DFT results

1. the reaction Ru(CH2CHCHCH2)(PhEt)* → Ru(CH2CHCCH2)(PhEt)* + H* on Ru(10-15) precovered with 5.9 CO per nm², 1.69 nm² cell, PhEt: ethylbenzene: harmonic transition-state theory on optB88-vdW//rev-vdW-DF2 (remark: the same calculation in rev-vdW-DF2 missed its lab check on clean surfaces' barriers; any barrier to entering the layer is left out; may be too fast, as any rise to the separated fragments isn't counted) log10 of the reaction probability per collision from the gas (300 °C, if the layer doesn't block it) 0.0